Calculated properties

| Formula | Space group | Case | Theory | Remark | Result |
|---|---|---|---|---|---|
| beta-gallium oxide | - | C dopant on an O site complexed with a Be dopant on a Ga site (C$_{\mathrm{O}}$–Be$_{\mathrm{Ga}}$), q = +1, sites: O (3 Ga at 1.84–1.94 Å) and Ga (4 O at 1.84–1.87 Å) | DFT (r2SCAN) | such values missed their lab check | initial-state O 1s binding-energy shift from the perfect crystal (one atom 1.9 Å from the defect's centre) 2.17 eV; initial-state O 1s binding-energy shift from the perfect crystal (mean over 2 atoms 2.3 Å from the defect's centre) -0.15 eV; initial-state O 1s binding-energy shift from the perfect crystal (one atom 2.8 Å from the defect's centre) 0.50 eV; initial-state O 1s binding-energy shift from the perfect crystal (one atom 2.9 Å from the defect's centre) 0.63 eV; initial-state O 1s binding-energy shift from the perfect crystal (one atom 3.0 Å from the defect's centre) 0.48 eV; initial-state O 1s binding-energy shift from the perfect crystal (one atom 3.4 Å from the defect's centre) -0.11 eV |
| reaction MoOCl4(g) + 4 SiH2I2(g) → MoSi2(s) + SiCl4(g) + SiI2(g) + H2O(g) + 6 HI(g) | - | - | RPBE//rev-vdW-DF2 | this method missed its lab check, putting depositions too far uphill | electronic reaction energy 1.41 eV; reaction free energy with each gas at 1 bar (200 °C) -0.97 eV; reaction free energy with each gas at 1 bar (300 °C) -1.43 eV; reaction free energy with each gas at 1 bar (400 °C) -1.89 eV |
| IrAl | Pm-3m, #221 | randomly placed interstitial N atoms, 2.8 per 100 lattice sites, initial site selected by a machine-learning potential | r²SCAN on PBEsol geometries | the interstitials may not be on their most stable site; many interstitials left their starting site | change in energy per interstitial (if begun instead on the site that a DFT search chose) -0.04 eV |
| HfSiO4 | I41/amd | N on O's site next to Si on Hf's site, charge +1 | DFT (r2SCAN) | - | Bader charge of O (one atom 2.8 Å from the defect's centre, the higher in value of 2 sorts there) -1.47 e; Bader charge of O (one atom 2.9 Å from the defect's centre) -1.49 e; Bader charge of Si (one atom 3.0 Å from the defect's centre) 3.19 e; Bader charge of Hf (one atom 3.0 Å from the defect's centre) 2.72 e; Bader charge of O (one atom 3.1 Å from the defect's centre) -1.56 e; Bader charge of O (mean over 2 atoms 3.3 Å from the defect's centre) -1.47 e |
| hexagonal lanthanum oxide | - | Al dopant on a La site complexed with an Al dopant on a La site (Al$_{\mathrm{La}}$–Al$_{\mathrm{La}}$), charge +1, spin 1/2, about C1 symmetry, nucleus: La with 7 O at 2.31 to 2.75 Å, 2.75 Å from the atom with the most spin | hybrid DFT (HSE06) | the isotropic part lacks core polarization | isotropic ¹³⁹La hyperfine coupling a -8.98 MHz; axial ¹³⁹La hyperfine coupling b (A∥ = a + 2b) 20.3 MHz |
| CHNHC(ads) on CoSi$_{2}$(110) with Co/Si termination | - | - | optB88-vdW//rev-vdW-DF2 | the same calculation in rev-vdW-DF2 missed its lab check | formation energy (against CH4(g), NH3(g) and H2(g)) 2.99 eV |
| hydroxylated (101) surface of α-cristobalite SiO$_{2}$, 4.9 OH nm⁻², all single silanols | - | reaction O-H* + O-WF5* → (O)2WF4* + HF (later ligand exchange; following O-H* + WF6 → O-WF5* + HF; the grafted W is bonded to one O of the surface), 1.63 nm² surface cell | r²SCAN+rVV10 | - | H-F distance at the transition state (a bond that the reaction forms) 0.96 Å; W-O distance at the transition state (a bond that the reaction forms) 2.00 Å; O-H distance at the transition state (a bond that the reaction breaks) 1.64 Å; W-F distance at the transition state (a bond that the reaction breaks) 2.36 Å; lower bound on the transition state's imaginary frequency 150 cm-1 |
| gas-phase dissociative electron attachment e⁻ + BMe2(tBu) → BMe(tBu)⁻ + CH3 | - | - | PBE0-D3(BJ)//ωB97X-D3(BJ) | not checked against measurements | thermochemical threshold energy at 0 K 4.34 eV |